Relaxed structures from a DFT study of interstitial Li at the Si core of the Lomer edge dislocation in SiC (F-43m)

They can include metastable forms and reference structures, such as a clean host or a free molecule. Learned potentials proposed many of the starting structures, and made any amorphous part.

The defect in the dipole's cell (C280LiSi280, charge +2, net moment 0.8 μB), relaxed in r2SCAN:
561
Lattice="15.3561 -15.482 -1.5404 15.3562 15.482 1.5401 0 0 12.3218" pbc="T T T"
Si 15.306 -13.822 0.002
C 13.911 -12.653 0.001
C 16.957 -12.724 0.001
Si 15.746 -9.396 0.001
Si 18.825 -9.437 0.001
Si 12.738 -9.32 0.001
Si 9.728 -9.208 0
C 14.275 -8.264 0
C 17.312 -8.303 0
C 20.43 -8.35 0.001
C 8.188 -8.194 0
C 11.27 -8.207 0
Si 6.647 -5.165 0
Si 9.727 -5.165 0
Si 12.737 -5.075 0
Si 15.735 -4.991 0
Si 18.823 -4.948 0
Si 21.968 -4.878 0
Si 25.12 -4.879 0.001
C 8.187 -4.177 0
C 5.176 -4.06 0.001
C 11.198 -4.059 0
C 14.166 -3.907 0
C 17.217 -3.86 -0.001
C 20.341 -3.79 0
C 26.747 -3.791 0.001
C 23.544 -3.692 0.001
Si 7.01 -1.089 0.001
Si 9.364 -1.088 0
Si 4.154 -0.693 0.001
Si 12.218 -0.691 0
Si 1.115 -0.588 0.001
Si 15.258 -0.587 0
Si 18.358 -0.518 -0.001
Si 28.728 -0.518 0.001
Si 21.551 -0.367 0
Si 25.538 -0.367 0.001
C 15.062 -14.907 1.541
Si 14.072 -11.565 1.541
Si 17.118 -11.63 1.542
C 18.755 -10.557 1.542
C 15.661 -10.489 1.541
C 12.675 -10.375 1.54
Si 8.187 -7.184 1.541
Si 11.273 -7.188 1.541
Si 14.288 -7.197 1.54
Si 17.326 -7.192 1.541
Si 20.435 -7.2 1.542
Si 23.544 -7.204 1.542
C 6.64 -6.176 1.541
C 9.735 -6.176 1.541
C 12.778 -6.118 1.54
C 15.788 -6.082 1.54
C 18.867 -6.074 1.54
C 21.988 -6.034 1.541
Si 8.187 -3.186 1.545
Si 5.243 -3.026 1.545
Si 11.13 -3.026 1.544
Si 14.046 -2.826 1.54
Si 17.1 -2.761 1.54
Si 20.258 -2.667 1.54
Si 26.83 -2.668 1.542
Si 23.545 -2.538 1.541
C 6.769 -2.057 1.548
C 9.605 -2.057 1.548
C 3.927 -1.762 1.543
C 12.447 -1.761 1.542
C 15.467 -1.67 1.54
C 18.561 -1.611 1.54
C 28.525 -1.612 1.542
C 21.773 -1.479 1.54
C 25.315 -1.48 1.541
Si 3.025 1.596 1.544
Si 13.347 1.597 1.543
Si 16.424 1.661 1.54
Si 19.441 1.756 1.54
Si 27.647 1.756 1.541
Si 22.256 2.081 1.54
Si 24.833 2.082 1.541
C 8.189 2.439 1.538
C 4.751 2.664 1.543
C 11.623 2.664 1.542
C 14.773 2.758 1.54
C 17.821 2.829 1.54
C 20.705 3.046 1.54
C 26.383 3.046 1.541
C 23.544 3.321 1.54
Si 6.619 5.958 1.545
Si 9.757 5.958 1.545
Si 12.905 6.044 1.542
Si 15.984 6.086 1.541
Si 18.993 6.162 1.54
Si 22.002 6.274 1.54
C 8.187 7.114 1.541
C 11.301 7.132 1.542
C 14.419 7.178 1.541
C 17.456 7.217 1.541
C 20.461 7.275 1.541
Si 18.993 10.407 1.541
Si 12.908 10.533 1.542
Si 15.996 10.491 1.541
C 14.514 11.621 1.542
C 17.564 11.574 1.541
Si 6.152 1.434 1.573
Si 10.22 1.436 1.572
Si 15.311 -13.821 3.082
C 13.913 -12.653 3.081
C 16.965 -12.725 3.081
Si 15.747 -9.396 3.081
Si 18.826 -9.439 3.082
Si 12.738 -9.321 3.081
Si 9.729 -9.208 3.081
C 20.431 -8.352 3.081
C 14.276 -8.264 3.08
C 17.312 -8.303 3.081
C 8.188 -8.194 3.081
C 11.27 -8.207 3.081
Si 6.647 -5.165 3.083
Si 9.727 -5.165 3.083
Si 12.737 -5.075 3.081
Si 15.734 -4.99 3.08
Si 18.823 -4.948 3.081
Si 21.967 -4.879 3.081
Si 25.12 -4.879 3.082
C 8.187 -4.179 3.084
C 5.176 -4.061 3.084
C 11.198 -4.06 3.083
C 14.166 -3.906 3.081
C 17.216 -3.86 3.08
C 20.341 -3.79 3.08
C 26.747 -3.79 3.082
C 23.544 -3.692 3.081
Si 7.034 -1.038 3.083
Si 9.339 -1.037 3.083
Si 4.161 -0.684 3.087
Si 12.21 -0.683 3.086
Si 1.117 -0.586 3.083
Si 15.256 -0.585 3.081
Si 18.357 -0.517 3.08
Si 28.729 -0.517 3.082
Si 21.55 -0.367 3.08
Si 25.538 -0.367 3.082
C 5.88 0.37 3.091
C 10.493 0.37 3.09
C 2.79 0.513 3.082
C 13.583 0.514 3.081
C 16.669 0.576 3.08
C 19.764 0.673 3.08
C 27.324 0.672 3.081
C 22.729 1.067 3.08
C 24.359 1.067 3.081
Si 8.188 3.588 3.088
Si 4.899 3.77 3.088
Si 11.475 3.771 3.087
Si 14.612 3.852 3.082
Si 17.659 3.917 3.081
Si 20.61 4.098 3.08
Si 26.478 4.098 3.081
Si 23.544 4.286 3.081
C 6.594 4.784 3.079
C 9.78 4.784 3.08
C 12.975 4.924 3.082
C 16.07 4.993 3.081
C 19.056 5.107 3.081
C 22.014 5.269 3.081
C 25.074 5.269 3.081
Si 11.296 8.282 3.083
Si 14.405 8.29 3.082
Si 17.442 8.285 3.082
Si 20.457 8.294 3.081
C 9.743 9.447 3.082
C 12.864 9.407 3.082
C 15.943 9.399 3.082
C 18.952 9.363 3.082
Si 14.63 12.721 3.082
Si 17.683 12.655 3.082
C 16.263 13.81 3.082
C 15.064 -14.906 4.622
Si 14.073 -11.565 4.621
Si 17.121 -11.631 4.621
C 18.758 -10.559 4.621
C 15.663 -10.489 4.621
C 12.676 -10.375 4.621
Si 8.187 -7.184 4.622
Si 11.273 -7.188 4.621
Si 14.288 -7.197 4.621
Si 17.326 -7.192 4.621
Si 20.436 -7.202 4.621
Si 23.544 -7.205 4.621
C 6.64 -6.176 4.622
C 9.735 -6.176 4.622
C 12.778 -6.118 4.621
C 15.788 -6.082 4.62
C 18.868 -6.074 4.621
C 21.989 -6.035 4.621
Si 8.187 -3.174 4.622
Si 5.248 -3.018 4.622
Si 11.125 -3.017 4.622
Si 14.044 -2.824 4.621
Si 17.099 -2.76 4.62
Si 20.258 -2.667 4.62
Si 26.83 -2.667 4.622
Si 23.545 -2.538 4.621
C 6.77 -2.047 4.62
C 9.604 -2.046 4.62
C 3.925 -1.761 4.624
C 12.449 -1.76 4.622
C 15.467 -1.67 4.621
C 18.561 -1.611 4.62
C 28.526 -1.612 4.622
C 21.772 -1.479 4.621
C 25.315 -1.479 4.622
Si 6.229 1.439 4.627
Si 10.144 1.44 4.627
Si 3.042 1.598 4.623
Si 13.331 1.599 4.622
Si 16.419 1.661 4.62
Si 19.439 1.756 4.62
Si 27.648 1.756 4.622
Si 22.256 2.081 4.62
Si 24.833 2.081 4.622
C 8.188 2.409 4.619
C 4.776 2.657 4.622
C 11.598 2.657 4.621
C 14.766 2.757 4.621
C 17.819 2.829 4.621
C 20.705 3.046 4.621
C 26.384 3.046 4.621
C 23.544 3.321 4.621
Si 6.621 5.95 4.623
Si 9.754 5.95 4.623
Si 12.905 6.043 4.623
Si 15.984 6.086 4.622
Si 18.993 6.162 4.621
Si 22.002 6.274 4.621
C 8.187 7.111 4.621
C 11.299 7.129 4.622
C 14.418 7.178 4.622
C 17.455 7.217 4.622
C 20.461 7.275 4.621
Si 18.993 10.407 4.623
Si 12.909 10.533 4.622
Si 15.996 10.491 4.622
C 14.514 11.621 4.622
C 17.565 11.574 4.622
Si 15.311 -13.821 6.162
C 13.913 -12.653 6.161
C 16.965 -12.725 6.161
Si 15.747 -9.396 6.161
Si 18.826 -9.439 6.16
Si 12.738 -9.321 6.161
Si 9.729 -9.209 6.161
C 20.431 -8.352 6.161
C 14.276 -8.265 6.161
C 17.312 -8.303 6.16
C 8.188 -8.195 6.161
C 11.271 -8.208 6.161
Si 6.648 -5.162 6.161
Si 9.726 -5.162 6.161
Si 12.735 -5.073 6.161
Si 15.734 -4.99 6.16
Si 18.822 -4.948 6.16
Si 21.967 -4.879 6.161
Si 25.121 -4.879 6.161
C 8.187 -4.175 6.161
C 5.177 -4.058 6.162
C 11.197 -4.057 6.161
C 14.166 -3.906 6.161
C 17.216 -3.86 6.16
C 20.34 -3.79 6.16
C 26.747 -3.791 6.162
C 23.544 -3.692 6.161
Si 7.036 -1.038 6.161
Si 9.337 -1.037 6.161
Si 4.172 -0.678 6.162
Si 12.2 -0.677 6.161
Si 1.121 -0.584 6.162
Si 15.252 -0.583 6.16
Si 18.356 -0.517 6.16
Si 28.731 -0.517 6.162
Si 21.55 -0.367 6.161
Si 25.539 -0.367 6.162
C 5.896 0.378 6.162
C 10.478 0.378 6.161
C 2.796 0.515 6.162
C 13.578 0.516 6.161
C 16.666 0.576 6.161
C 19.763 0.673 6.161
C 27.325 0.672 6.162
C 22.728 1.067 6.16
C 24.36 1.067 6.162
Si 8.187 3.582 6.161
Si 4.904 3.766 6.162
Si 11.47 3.766 6.161
Si 14.609 3.852 6.161
Si 17.658 3.917 6.161
Si 20.609 4.097 6.161
Si 26.479 4.097 6.162
Si 23.544 4.285 6.161
C 6.596 4.783 6.161
C 9.779 4.783 6.161
C 12.973 4.922 6.161
C 16.068 4.992 6.162
C 19.056 5.106 6.161
C 22.014 5.269 6.161
C 25.074 5.269 6.161
Si 11.295 8.28 6.162
Si 14.405 8.29 6.162
Si 17.442 8.285 6.162
Si 20.457 8.294 6.162
C 9.742 9.447 6.162
C 12.863 9.407 6.162
C 15.943 9.399 6.162
C 18.952 9.363 6.163
Si 14.632 12.722 6.163
Si 17.685 12.657 6.163
C 16.263 13.811 6.162
C 15.062 -14.907 7.702
Si 14.072 -11.565 7.702
Si 17.119 -11.63 7.701
C 18.756 -10.557 7.7
C 15.661 -10.489 7.701
C 12.675 -10.375 7.701
Si 8.187 -7.184 7.701
Si 11.273 -7.188 7.701
Si 14.288 -7.197 7.701
Si 17.326 -7.192 7.701
Si 20.435 -7.2 7.7
Si 23.544 -7.204 7.7
C 6.64 -6.176 7.7
C 9.735 -6.176 7.7
C 12.778 -6.118 7.7
C 15.788 -6.082 7.701
C 18.867 -6.074 7.7
C 21.988 -6.034 7.701
Si 8.187 -3.174 7.7
Si 5.248 -3.018 7.701
Si 11.125 -3.017 7.7
Si 14.044 -2.824 7.7
Si 17.099 -2.76 7.7
Si 20.258 -2.667 7.701
Si 26.83 -2.668 7.702
Si 23.545 -2.538 7.701
C 6.77 -2.046 7.702
C 9.604 -2.046 7.702
C 3.925 -1.761 7.7
C 12.449 -1.76 7.699
C 15.467 -1.67 7.7
C 18.561 -1.611 7.701
C 28.526 -1.612 7.702
C 21.772 -1.479 7.701
C 25.315 -1.48 7.702
Si 6.229 1.439 7.696
Si 10.144 1.44 7.696
Si 3.042 1.598 7.701
Si 13.331 1.599 7.7
Si 16.419 1.661 7.701
Si 19.439 1.756 7.701
Si 27.648 1.756 7.702
Si 22.256 2.081 7.7
Si 24.833 2.081 7.702
C 8.188 2.409 7.704
C 4.776 2.657 7.702
C 11.598 2.657 7.701
C 14.766 2.757 7.701
C 17.819 2.829 7.701
C 20.705 3.046 7.701
C 26.384 3.046 7.701
C 23.544 3.321 7.701
Si 6.621 5.95 7.7
Si 9.754 5.95 7.7
Si 12.905 6.043 7.7
Si 15.984 6.086 7.701
Si 18.993 6.161 7.701
Si 22.002 6.274 7.701
C 8.187 7.111 7.702
C 11.299 7.129 7.702
C 14.418 7.178 7.702
C 17.455 7.217 7.702
C 20.461 7.274 7.702
Si 18.995 10.409 7.702
Si 12.909 10.533 7.702
Si 15.997 10.491 7.702
C 14.514 11.621 7.702
C 17.564 11.574 7.702
Si 15.306 -13.822 9.242
C 13.911 -12.653 9.242
C 16.957 -12.724 9.242
Si 15.746 -9.396 9.241
Si 18.825 -9.438 9.24
Si 12.738 -9.32 9.242
Si 9.728 -9.208 9.241
C 14.275 -8.264 9.241
C 17.312 -8.303 9.241
C 20.43 -8.35 9.241
C 8.188 -8.194 9.241
C 11.27 -8.207 9.241
Si 6.647 -5.165 9.24
Si 9.726 -5.165 9.24
Si 12.737 -5.075 9.24
Si 15.734 -4.99 9.241
Si 18.823 -4.948 9.241
Si 21.967 -4.878 9.241
Si 25.12 -4.879 9.242
C 8.187 -4.179 9.238
C 5.176 -4.061 9.24
C 11.198 -4.06 9.239
C 14.166 -3.906 9.24
C 17.216 -3.86 9.24
C 20.341 -3.79 9.241
C 26.747 -3.791 9.242
C 23.544 -3.692 9.242
Si 7.034 -1.038 9.24
Si 9.339 -1.037 9.239
Si 4.161 -0.684 9.237
Si 12.21 -0.683 9.236
Si 1.117 -0.586 9.242
Si 15.256 -0.585 9.24
Si 18.357 -0.517 9.24
Si 28.729 -0.518 9.242
Si 21.55 -0.367 9.241
Si 25.538 -0.367 9.242
C 5.88 0.37 9.233
C 10.493 0.37 9.232
C 2.79 0.513 9.242
C 13.583 0.514 9.241
C 16.669 0.576 9.241
C 19.764 0.672 9.241
C 27.324 0.672 9.242
C 22.729 1.067 9.241
C 24.359 1.067 9.242
Si 8.188 3.588 9.235
Si 4.899 3.77 9.235
Si 11.475 3.77 9.235
Si 14.612 3.852 9.24
Si 17.659 3.917 9.241
Si 20.61 4.098 9.241
Si 26.478 4.098 9.242
Si 23.544 4.285 9.242
C 6.594 4.784 9.243
C 9.781 4.784 9.243
C 12.975 4.924 9.241
C 16.07 4.993 9.242
C 19.056 5.107 9.242
C 22.014 5.269 9.241
C 25.074 5.269 9.242
Si 11.296 8.282 9.241
Si 14.405 8.29 9.242
Si 17.443 8.285 9.242
Si 20.457 8.294 9.241
C 9.743 9.447 9.242
C 12.864 9.407 9.242
C 15.943 9.399 9.242
C 18.952 9.363 9.242
Si 14.632 12.721 9.242
Si 17.685 12.657 9.241
C 16.263 13.811 9.242
C 15.062 -14.907 10.783
Si 14.071 -11.565 10.782
Si 17.117 -11.63 10.782
C 18.755 -10.557 10.782
C 15.661 -10.488 10.782
C 12.675 -10.375 10.782
Si 8.187 -7.184 10.782
Si 11.273 -7.188 10.781
Si 14.288 -7.197 10.781
Si 17.325 -7.192 10.781
Si 20.435 -7.2 10.782
Si 23.544 -7.203 10.782
C 6.64 -6.176 10.782
C 9.735 -6.176 10.781
C 12.778 -6.118 10.781
C 15.788 -6.082 10.781
C 18.867 -6.074 10.781
C 21.988 -6.034 10.782
Si 8.187 -3.185 10.777
Si 5.243 -3.026 10.779
Si 11.13 -3.026 10.778
Si 14.046 -2.826 10.781
Si 17.1 -2.761 10.781
Si 20.258 -2.667 10.781
Si 26.83 -2.668 10.783
Si 23.545 -2.538 10.782
C 6.769 -2.057 10.775
C 9.605 -2.057 10.775
C 3.927 -1.762 10.781
C 12.447 -1.761 10.78
C 15.467 -1.67 10.781
C 18.561 -1.611 10.781
C 28.525 -1.612 10.783
C 21.773 -1.479 10.781
C 25.315 -1.48 10.782
Si 6.152 1.434 10.751
Si 10.219 1.436 10.75
Si 3.025 1.596 10.78
Si 13.347 1.597 10.779
Si 16.424 1.661 10.781
Si 19.441 1.756 10.781
Si 27.647 1.756 10.783
Si 22.256 2.081 10.781
Si 24.833 2.082 10.783
C 8.19 2.439 10.785
C 4.751 2.664 10.78
C 11.623 2.664 10.78
C 14.773 2.758 10.782
C 17.821 2.829 10.782
C 20.705 3.046 10.782
C 26.383 3.046 10.782
C 23.544 3.321 10.782
Si 6.619 5.958 10.778
Si 9.757 5.958 10.778
Si 12.906 6.044 10.781
Si 15.984 6.086 10.782
Si 18.993 6.162 10.781
Si 22.002 6.274 10.781
C 8.187 7.114 10.781
C 11.301 7.132 10.781
C 14.419 7.178 10.782
C 17.456 7.217 10.782
C 20.461 7.275 10.782
Si 18.993 10.407 10.781
Si 12.909 10.533 10.782
Si 15.996 10.491 10.782
C 14.514 11.621 10.783
C 17.565 11.574 10.782
C 5.915 0.382 12.323
C 10.459 0.383 12.322
C 2.795 0.515 12.323
C 13.579 0.516 12.322
C 16.668 0.576 12.322
C 19.764 0.672 12.322
C 27.324 0.672 12.323
Li 8.184 1.103 12.322
C 22.729 1.067 12.321
C 24.359 1.067 12.323
Si 8.188 3.649 12.322
Si 4.896 3.77 12.322
Si 11.478 3.771 12.322
Si 14.614 3.852 12.322
Si 17.659 3.917 12.322
Si 20.61 4.098 12.321
Si 26.478 4.098 12.322
Si 23.544 4.286 12.322
C 6.589 4.796 12.322
C 9.786 4.797 12.322
C 12.975 4.925 12.322
C 16.07 4.993 12.322
C 19.057 5.107 12.322
C 22.014 5.27 12.322
C 25.074 5.269 12.322
Si 11.296 8.282 12.323
Si 14.405 8.29 12.323
Si 17.442 8.285 12.322
Si 20.457 8.295 12.322
C 9.743 9.447 12.323
C 12.864 9.407 12.323
C 15.943 9.399 12.323
C 18.952 9.363 12.322
Si 14.63 12.72 12.323
Si 17.683 12.655 12.322
C 16.263 13.81 12.323
